{"compound": "CdHg3SeTe3", "space_group": "R3m", "method": "DFT (PBEsol)", "frequency of the lowest Γ-point optical mode (negative values denote imaginary frequencies) [cm^-1]": 15.29, "lattice thermal conductivity (κxx + κyy + κzz)/3 at 300 K [W/mK]": 0.715, "κL (⊥ c, 300 K) [W/mK]": 0.681, "κL along the c axis at 300 K [W/mK]": 0.782, "mean phonon thermal conductivity κph at 300 K, excluding phonon-isotope scattering [W/mK]": 0.716}